Simulation summary

compound, symmetry, system, method, remark, result, experimental value
(11-20) Al2CuAg surface, R3m, d_slab = 7.2 Å, MACE-MPA-0 (machine-learned potential), -, surface energy 0.95 J/m2, -
Zn4CdMgO6, P3m1, -, SevenNet-0 (machine-learned potential), -, bulk modulus 118 GPa, -
NbTi2Hf2C4N, Imm2, -, r2SCAN+rVV10, doubtful: it includes the strain energy of another functional's geometry, energy of formation -1.22 eV/atom, -
(111) L12 Co3Nb surface, -, d_slab = 4.1 Å, DFT-PBEsol, -, calculated band gap 0.00 eV, -
ordered Sc0.5In0.5N, C2, "Sn_Sc (site 1 of 3), 1 out of 9", DFT-PBE, -, lattice constant a 5.685 Å; lattice constant b 9.829 Å; lattice constant c 5.687 Å; change in volume per atom 1.348 %, -
NiFeBa4O8, Pc, "V_O^0 (site 4 of 8), pure-element reservoirs, 28-atom supercell", r2SCAN+rVV10, doubtful: it includes the strain energy of another functional's geometry, defect formation energy 1.38 eV, -
Ge2Sc2Se5, P-3m1, "freestanding sheet, 1L", rev-vdW-DF2, -, mean distance to the nearest neighbour 2.717 Å; height between the outermost atoms 12.82 Å; lattice constant a 3.912 Å, -
ordered ZnSi0.75Ge0.25N2, P1, -, DFT-PBE, -, transverse speed of sound in a polycrystal 4.172 km/s; elastic Debye temperature 614.7 K, -
PbSnO2, P4mm, "sheet, 1 layer", DFT (LDA), doubtful, electron affinity 2.02 eV, -
Bi6Te6Se2S, -, freestanding sheet, hybrid DFT (HSE06), -, electron affinity 4.40 eV, -
ScLiS2, R-3m, "O_S, 1 out of 26", DFT (r2SCAN), -, calculated widest gap near the Fermi level 1.966 eV; calculated gap between filled and empty levels 1.966 eV, -
ordered GaSe0.5S0.5, P3m1, "freestanding sheet, 3-layer slab", PBE+D3(BJ), -, cleavage energy 0.31 J/m2, -
beta-SiC, -, "Ge_C, 1 out of 16", hybrid DFT (HSE06), -, calculated widest gap near the Fermi level 1.171 eV; calculated gap between filled and empty levels 1.171 eV, "undoped SiC (3C, F-43m): band gap = 2.4 eV (300 K)"
(111) ZnAg3 surface, Pm-3m, d_slab = 11.5 Å, vdW-DF, -, density of states within about 0.2 eV of the Fermi level 0.322 states/eV per atom, -
B2 FeRh, Pm-3m, "(110) surface, 8.5 Å film", DFT-PBE, -, density of states within about 0.2 eV of the Fermi level 0.862 states/eV per atom; spin polarisation near the Fermi level -62.76 %; largest spin moment on one atom 3.212 μB, -
(100) MoW2Si6 surface, Fmmm, d_slab = 4.6 Å, DFT-PBE, -, density of states within about 0.2 eV of the Fermi level 0.567 states/eV per atom, -